{"formula": "LiPrO2", "sg": "#14", "xc": "r2SCAN+rVV10", "vertical energy gap from the conduction band edge to the next band up [eV]": 1.22, "minimum VB1–VB2 splitting over states near the VBM [eV]": 0.13, "smallest principal effective mass of holes [m₀]": 0.83, "effective hole mass m_h* along the direction of largest mass [m₀]": 7.47, "depth of the highest opposite-spin valence state below the valence band maximum [eV]": 0.00, "splitting between the top two valence bands at the VBM [eV]": 0.42}
{"formula": "(010)-oriented Sc7HfW11SbO48 surface", "sg": "#1", "xc": "DFT-r2SCAN", "surface energy [J m-2]": 0.44}